Simulation summary

Formula	Symmetry	Case	Functional	Remark	Quadrupole coupling eQVzz/h of ⁴⁵Sc [MHz]
baddeleyite-type HfO2	-	Sc_Hf, charge 0, spin 1/2, about C1 symmetry, nucleus: Sc with 7 O at 2.05 to 2.33 Å, part of the defect, 2.19 Å from the atom with the most spin	DD-PBE0 on HSE06 geometries	not checked against measurements; a lower, rearranged state exists	-12.3
diamond cubic Si	Fd-3m	interstitial Sc, charge +1, spin 1, about C3v symmetry, nucleus: Sc with 10 Si at 2.50 to 2.82 Å, part of the defect and with the most spin	PBEsol on HSE06 geometries	not checked against measurements; the ground state is unsure	-3.87